Relaxed structures from a DFT study of these cases:
- interstitial C in YSi (Cmcm)
- interstitial C next to a vacancy of Y in YSi (Cmcm)
- C on Si's site in YSi (Cmcm)

They can include metastable forms and reference structures, such as a clean host or a free molecule. Learned potentials proposed many of the starting structures, and made any amorphous part.

A periodic cell (CSi95Y96), relaxed in r2SCAN:
192
Lattice="17.1315 0 0 -8.5658 10.5646 -11.5273 -8.5658 10.5646 11.5273" pbc="T T T"
Si -6.449 11.37 -10.596
Si -2.141 11.364 -10.571
Si 2.166 11.37 -10.596
Si -6.438 9.772 -8.668
Si -2.141 9.769 -8.652
Si 2.155 9.772 -8.668
Si 6.424 9.757 -8.691
Y -8.575 12.05 -8.666
Y -4.293 12.05 -8.658
Y 0.01 12.05 -8.658
Y 4.292 12.05 -8.666
Y -4.289 9.082 -6.736
Y 0.006 9.082 -6.736
Y 4.29 9.081 -6.74
Y 8.559 9.081 -6.74
Si -6.432 11.361 -6.735
Si -2.141 11.363 -6.733
Si 2.149 11.361 -6.735
Si 6.424 11.36 -6.739
Y -10.707 14.362 -6.725
Y -6.426 14.362 -6.728
Y -2.141 14.364 -6.726
Y 2.143 14.362 -6.728
Si -0.008 4.472 -4.797
Si 4.281 4.485 -4.803
Si 8.568 4.485 -4.803
Si 12.856 4.472 -4.797
Y -2.141 6.765 -4.804
Y 2.139 6.762 -4.804
Y 6.424 6.765 -4.799
Y 10.709 6.762 -4.804
Si -6.428 9.764 -4.81
Si -2.141 9.765 -4.809
Si 2.145 9.764 -4.81
Si 6.424 9.768 -4.81
Y -8.569 12.046 -4.808
Y -4.285 12.045 -4.808
Y 0.002 12.045 -4.808
Y 4.286 12.046 -4.808
Si -8.567 15.049 -4.805
Si -4.283 15.047 -4.804
Si 0 15.047 -4.804
Si 4.284 15.049 -4.805
Y -2.141 3.775 -2.882
Y 2.134 3.79 -2.882
Y 6.424 3.797 -2.882
Y 10.715 3.79 -2.882
Si -4.274 6.073 -2.882
Si -0.009 6.073 -2.882
Si 4.281 6.077 -2.882
Si 8.568 6.077 -2.882
Y -4.284 9.077 -2.882
Y 0.001 9.077 -2.882
Y 4.284 9.08 -2.882
Y 8.564 9.08 -2.882
Si -6.426 11.358 -2.882
Si -2.141 11.359 -2.882
Si 2.144 11.358 -2.882
Si 6.424 11.361 -2.882
Y -10.707 14.362 -2.882
Y -6.425 14.359 -2.882
Y -2.141 14.362 -2.882
Y 2.142 14.359 -2.882
Si -12.847 16.641 -2.882
Si -8.568 16.641 -2.882
Si -4.286 16.634 -2.882
Si 0.003 16.634 -2.882
Y -0.069 1.465 -1.053
Y 12.917 1.465 -1.053
Y 4.282 1.485 -0.964
Y 8.567 1.485 -0.964
Si -0.008 4.472 -0.967
Si 4.281 4.485 -0.961
Si 8.568 4.485 -0.961
Si 12.856 4.472 -0.967
Y -2.141 6.765 -0.959
Y 2.139 6.762 -0.96
Y 6.424 6.765 -0.965
Y 10.709 6.762 -0.96
Si -6.428 9.764 -0.954
Si -2.141 9.765 -0.955
Si 2.145 9.764 -0.954
Si 6.424 9.768 -0.954
Y -8.569 12.046 -0.955
Y -4.285 12.045 -0.955
Y 0.002 12.045 -0.955
Y 4.286 12.046 -0.955
Si -8.567 15.049 -0.959
Si -4.283 15.047 -0.96
Si 0 15.047 -0.96
Si 4.284 15.049 -0.959
Y -10.707 17.33 -0.96
Y -6.428 17.328 -0.961
Y -2.141 17.341 -0.97
Y 2.145 17.328 -0.961
Si 14.99 0.839 0.905
Y -4.262 19.663 0.905
Y -0.021 19.663 0.905
Y -2.141 3.803 0.951
Y 2.134 3.797 0.953
Y 6.424 3.802 0.962
Y 10.714 3.797 0.953
Si -4.283 6.076 0.959
Si 0 6.076 0.959
Si 4.283 6.082 0.963
Si 8.566 6.082 0.963
Y -4.289 9.082 0.972
Y 0.006 9.082 0.972
Y 4.29 9.081 0.977
Y 8.559 9.081 0.977
Si -6.432 11.361 0.972
Si -2.141 11.363 0.969
Si 2.149 11.361 0.972
Si 6.424 11.36 0.975
Y -10.707 14.362 0.961
Y -6.426 14.362 0.964
Y -2.141 14.364 0.962
Y 2.143 14.362 0.964
Si -12.848 16.647 0.961
Si -8.566 16.647 0.961
Si -4.282 16.649 0.954
Si -0.001 16.649 0.954
Y -12.854 19.649 0.955
Y -8.56 19.649 0.955
Si 0 4.487 2.88
Si 4.28 4.488 2.881
Si 8.569 4.488 2.881
Si 12.849 4.487 2.88
Y -2.141 6.767 2.881
Y 2.146 6.769 2.886
Y 6.424 6.772 2.899
Y 10.703 6.769 2.886
Si -6.438 9.772 2.904
Si -2.141 9.769 2.889
Si 2.155 9.772 2.904
Si 6.424 9.757 2.927
Y -8.575 12.05 2.902
Y -4.293 12.05 2.894
Y 0.01 12.05 2.894
Y 4.292 12.05 2.902
Si -8.566 15.052 2.884
Si -4.286 15.053 2.882
Si 0.003 15.053 2.882
Si 4.283 15.052 2.884
Y -10.707 17.332 2.883
Y -6.42 17.334 2.877
Y -2.141 17.336 2.864
Y 2.137 17.334 2.877
Si -4.283 6.082 4.802
Si 0 6.082 4.802
Si 4.284 6.084 4.81
Si 8.565 6.084 4.81
Y -4.288 9.084 4.809
Y 0.005 9.084 4.809
Si -6.449 11.37 4.832
Si -2.141 11.364 4.807
Si 2.166 11.37 4.832
Y -10.707 14.367 4.813
Y -6.432 14.362 4.811
Y -2.141 14.366 4.802
Y 2.149 14.362 4.811
Si -12.849 16.64 4.805
Si -8.565 16.64 4.805
Si -4.283 16.646 4.801
Si 0 16.646 4.801
Y 4.304 9.098 4.858
Y 8.545 9.098 4.858
Si 6.424 11.404 4.858
Y -2.141 6.766 6.724
Y 2.138 6.763 6.724
Y 6.424 6.776 6.734
Y 10.711 6.763 6.724
Si -6.426 9.77 6.734
Si -2.141 9.769 6.725
Si 2.143 9.77 6.734
Y -4.284 12.05 6.727
Y 0.001 12.05 6.727
Y -8.634 12.03 6.816
Y 4.351 12.03 6.816
Si 6.424 9.859 6.924
Y -4.282 9.08 8.645
Y -0.001 9.08 8.645
Y 4.269 9.057 8.645
Y 8.58 9.057 8.645
C 6.424 11.005 8.645
Si -6.435 11.359 8.645
Si -2.141 11.361 8.645
Si 2.152 11.359 8.645
Si 6.424 9.859 10.367
Si -6.426 9.77 10.557
Si -2.141 9.769 10.566
Si 2.143 9.77 10.557

A periodic cell (CSi95Y96), relaxed in r2SCAN:
192
Lattice="17.1315 0 0 -8.5658 10.5646 -11.5273 -8.5658 10.5646 11.5273" pbc="T T T"
Si -6.47 11.368 -10.598
Si -2.141 11.362 -10.58
Si 2.188 11.368 -10.598
Si 6.424 11.317 -10.527
Si -6.431 9.774 -8.652
Si -2.141 9.768 -8.66
Si 2.148 9.774 -8.652
Y -4.296 12.045 -8.665
Y 0.013 12.045 -8.665
Si 6.424 9.768 -8.604
Y -8.568 12.052 -8.638
Y 4.285 12.052 -8.638
Y -4.282 9.082 -6.732
Y -0.001 9.082 -6.732
Y 4.277 9.078 -6.713
Y 8.572 9.078 -6.713
Si -6.424 11.362 -6.726
Si -2.141 11.362 -6.74
Si 2.142 11.362 -6.726
Si 6.424 11.362 -6.71
Y -10.707 14.366 -6.723
Y -6.424 14.361 -6.725
Y -2.141 14.358 -6.736
Y 2.141 14.361 -6.725
Si -0.009 4.491 -4.803
Si 4.274 4.478 -4.799
Si 8.575 4.478 -4.799
Si 12.858 4.491 -4.803
Y -2.141 6.771 -4.804
Y 2.137 6.765 -4.802
Y 6.424 6.761 -4.802
Y 10.712 6.765 -4.802
Si -6.42 9.768 -4.803
Si -2.141 9.772 -4.811
Si 2.137 9.768 -4.803
Si 6.424 9.77 -4.8
Y -4.28 12.048 -4.808
Y -0.003 12.048 -4.808
Y -8.563 12.05 -4.797
Y 4.28 12.05 -4.797
Si -4.281 15.047 -4.807
Si -0.001 15.047 -4.807
Si -8.562 15.054 -4.802
Si 4.279 15.054 -4.802
Y -2.141 3.787 -2.882
Y 2.125 3.796 -2.882
Y 6.424 3.794 -2.882
Y 10.724 3.796 -2.882
Si -4.28 6.091 -2.882
Si -0.003 6.091 -2.882
Si 4.279 6.075 -2.882
Si 8.57 6.075 -2.882
Y -4.278 9.085 -2.882
Y -0.005 9.085 -2.882
Y 4.28 9.08 -2.882
Y 8.568 9.08 -2.882
Si -6.419 11.363 -2.882
Si -2.141 11.363 -2.882
Si 2.137 11.363 -2.882
Si 6.424 11.359 -2.882
Y -10.707 14.365 -2.882
Y -6.42 14.364 -2.882
Y -2.141 14.359 -2.882
Y 2.137 14.364 -2.882
Si -12.854 16.649 -2.882
Si -8.56 16.649 -2.882
Si -4.28 16.649 -2.882
Si -0.002 16.649 -2.882
Y -0.197 1.467 -1.088
Y 13.045 1.467 -1.088
Y 4.268 1.48 -0.968
Y 8.581 1.48 -0.968
Si -0.009 4.491 -0.961
Si 4.274 4.478 -0.965
Si 8.575 4.478 -0.965
Si 12.858 4.491 -0.961
Y -2.141 6.771 -0.96
Y 2.137 6.765 -0.962
Y 6.424 6.761 -0.961
Y 10.712 6.765 -0.962
Si -6.42 9.768 -0.96
Si -2.141 9.772 -0.952
Si 2.137 9.768 -0.96
Si 6.424 9.77 -0.964
Y -4.28 12.048 -0.956
Y -0.003 12.048 -0.956
Y -8.563 12.05 -0.967
Y 4.28 12.05 -0.967
Si -4.281 15.047 -0.956
Si -0.001 15.047 -0.956
Si -8.562 15.054 -0.961
Si 4.279 15.054 -0.961
Y -10.707 17.333 -0.962
Y -6.413 17.334 -0.96
Y -2.141 17.318 -0.954
Y 2.13 17.334 -0.96
Si -2.141 20.24 -0.853
Y 2.122 3.79 0.948
Y 6.424 3.791 0.949
Y 10.726 3.79 0.948
Y 4.277 9.078 0.95
Y 8.572 9.078 0.95
Si 6.424 11.362 0.947
Y -12.864 19.651 0.947
Y -8.55 19.651 0.947
Y -2.141 3.803 0.991
Si -4.276 6.078 0.963
Si -0.007 6.078 0.963
Si 4.278 6.072 0.953
Si 8.57 6.072 0.953
Y -4.282 9.082 0.968
Y -0.001 9.082 0.968
Si -6.424 11.362 0.963
Si -2.141 11.362 0.977
Si 2.142 11.362 0.963
Y -10.707 14.366 0.959
Y -6.424 14.361 0.962
Y -2.141 14.358 0.972
Y 2.141 14.361 0.962
Si -4.283 16.632 0.973
Si 0 16.632 0.973
Si -12.852 16.652 0.956
Si -8.562 16.652 0.956
Y -4.278 19.635 0.974
Y -0.005 19.635 0.974
Si 6.424 9.768 2.84
Si -0.001 4.489 2.885
Si 4.276 4.478 2.871
Si 8.572 4.478 2.871
Si 12.85 4.489 2.885
Y -2.141 6.773 2.894
Y 2.14 6.764 2.876
Y 6.424 6.753 2.853
Y 10.708 6.764 2.876
Si -6.431 9.774 2.889
Si -2.141 9.768 2.896
Si 2.148 9.774 2.889
Y -4.296 12.045 2.902
Y 0.013 12.045 2.902
Y -8.568 12.052 2.875
Y 4.285 12.052 2.875
Si -4.289 15.042 2.893
Si 0.006 15.042 2.893
Si -8.567 15.054 2.878
Si 4.284 15.054 2.878
Y -10.707 17.338 2.87
Y -6.426 17.328 2.888
Y -2.141 17.318 2.91
Y 2.143 17.328 2.888
Si -4.287 6.087 4.808
Si 0.004 6.087 4.808
Si 4.282 6.068 4.791
Si 8.566 6.068 4.791
Y -4.298 9.086 4.817
Y 0.015 9.086 4.817
Y 4.288 9.071 4.789
Y 8.561 9.071 4.789
Si 6.424 11.317 4.763
Si -6.47 11.368 4.834
Si -2.141 11.362 4.816
Si 2.188 11.368 4.834
Y -10.707 14.368 4.773
Y -6.444 14.354 4.815
Y -2.141 14.356 4.815
Y 2.161 14.354 4.815
Si -12.841 16.642 4.801
Si -8.573 16.642 4.801
Si -4.287 16.637 4.81
Si 0.005 16.637 4.81
Si 6.424 9.675 6.617
Y -2.141 6.769 6.726
Y 2.153 6.769 6.724
Y 6.424 6.753 6.718
Y 10.695 6.769 6.724
Si -6.463 9.771 6.732
Si -2.141 9.766 6.732
Si 2.18 9.771 6.732
Y -4.298 12.045 6.732
Y 0.015 12.045 6.732
Y -8.762 12.031 6.852
Y 4.48 12.031 6.852
Y -4.304 9.088 8.645
Y 0.021 9.088 8.645
Y 4.355 9.095 8.645
Y 8.494 9.095 8.645
Si -6.491 11.364 8.645
Si -2.141 11.36 8.645
Si 2.208 11.364 8.645
C 6.424 11.97 8.645
Si -6.463 9.771 10.559
Si -2.141 9.766 10.559
Si 2.18 9.771 10.559
